First-principles data

1. H-covered Si(001)-2×1, reaction Si2H6(g) + H* → Si2H5* + H2(g) (exchange with a surface group; the molecule's Si atom gives one of its own H atoms to the leaving group, and takes the surface's) at a surface Si atom, 2.36 nm² cell: transition-state theory on r2SCAN+rVV10 (remark: not checked against measurements) common logarithm of the barrier-crossing frequency per free site, in s⁻¹, from the gas at 1 Torr and 400 °C -10.4, common logarithm of the barrier-crossing frequency per free site, in s⁻¹, from the gas at 1 Torr and 600 °C -7.1, common logarithm of the barrier-crossing frequency per free site, in s⁻¹, from the gas at 1 Torr and 800 °C -5.0, common logarithm of the barrier-crossing frequency per free site, in s⁻¹, from the gas at 1 Torr and 1000 °C -3.5, base-10 logarithm of the rate constant (s⁻¹) at 400 °C, with the adsorbed state as the initial state -1.9, base-10 logarithm of the rate constant (s⁻¹) at 600 °C, with the adsorbed state as the initial state 1.8
2. (101)-oriented α-cristobalite SiO2 with 4.9 single surface silanol groups per square nanometer, etch step (*O)3Ge(OH) + HF(g) → (*O)3GeF + H2O(g) (HF replacing OH; Ge in place of the reacting Si atom), 1.63 nm² cell: transition-state theory on rev-vdW-DF2//r2SCAN+rVV10 (remark: r2SCAN+rVV10 missed its lab check on barriers) log10 of the elementary-step rate per free surface site in s⁻¹ from the gas at p = 1 Torr and T = 25 °C -1.8, log10 of the elementary-step rate per free surface site in s⁻¹ from the gas at p = 1 Torr and T = 250 °C -0.1, log10 of the elementary-step rate per free surface site in s⁻¹ from the gas at p = 1 Torr and T = 600 °C 0.9, log10 of the forward rate constant (s⁻¹) at 25 °C, starting from the adsorbed reactant -0.8, log10 of the forward rate constant (s⁻¹) at 250 °C, starting from the adsorbed reactant 4.8, log10 of the forward rate constant (s⁻¹) at 600 °C, starting from the adsorbed reactant 7.8
3. H-covered Si0.5Ge0.5(001)-2×1, strained to the lattice of Si (−2.0%), reaction Si2H6(g) + H* → SiH3* + SiH4(g) (exchange with a surface group; the molecule's Si atom gives one of its own H atoms to the leaving group, and takes the surface's) at a surface Si atom, 2.36 nm² cell: transition-state theory on HSE06-D3(BJ)//r2SCAN+rVV10 (remark: not checked against measurements; one random arrangement of the alloy) common logarithm of the barrier-crossing frequency per free site, in s⁻¹, from the gas at 1 Torr and 400 °C -7.9, common logarithm of the barrier-crossing frequency per free site, in s⁻¹, from the gas at 1 Torr and 600 °C -5.4, common logarithm of the barrier-crossing frequency per free site, in s⁻¹, from the gas at 1 Torr and 800 °C -3.9, common logarithm of the barrier-crossing frequency per free site, in s⁻¹, from the gas at 1 Torr and 1000 °C -2.8, base-10 logarithm of the rate constant (s⁻¹) at 400 °C, with the adsorbed state as the initial state -1.1, base-10 logarithm of the rate constant (s⁻¹) at 600 °C, with the adsorbed state as the initial state 2.0